{"compound": "monoclinic AlLa4SbS2", "space_group": "P2/m", "method": "GGA-PBEsol", "DOS near EF (about ±0.4 eV) [states/eV per atom]": 0.627}